Calculated properties

r2SCAN predicts that a Zn atom (with a share of the trapped electrons; neighbours O at 1.96 and 2.01 Å; nearest metal Ga at 2.51 Å; 1.53 Å from the defect) at an O vacancy (charge 0; the missing O was bonded to 1 In, 2 Ga and 1 Zn; nearest metals Zn at 1.5 Å, Ga at 1.7 Å, Ga at 2.3 Å, In at 2.4 Å and Ga at 3.7 Å) in underdense amorphous InGaZnO₄ of density 5.53 g/cm³ (remark: a learned potential made the glass) has a gain of s electrons in the atom's sphere (relative to the same atom without the defect) of 0.13.